First-principles data

## water-induced Ge–Ge bond scission in the GeH(GeH3)F-GeH3 cluster model of germanium in aqueous solution, 3 further explicit waters, in pure water, associative path
PBE0-D3(BJ)/SMD//B3LYP-D4 results
remark: this method missed its lab check; ωB97M-V's barriers for Ge and SiGe are far above those from measured etch rates
Gibbs energy barrier at 25 °C (largest rise from the reactants or any minimum reached first): 136.0 kJ/mol
log10 of the Eyring rate per bond in s⁻¹ (25 °C, in pure water): -11.0

## cleavage of the Si–C bond in Si(OH)3-CH2SiH3 (model cluster for SiC or SiCO) by aqueous F⁻, no further explicit waters, etchant at 1 mol/L, associative path
PBE0-D3(BJ)/SMD//B3LYP-D4 results
remark: this method missed its lab check; B3LYP-D4 and ωB97M-V disagree, so the saddle may be misplaced; with so few waters the separated reactants lie too high, so the etchant seems too reactive
Gibbs energy barrier at 25 °C (largest rise from the reactants or any minimum reached first): 89.4 kJ/mol
log10 of the Eyring rate per bond in s⁻¹ (25 °C, 1 mol/L of etchant): -2.9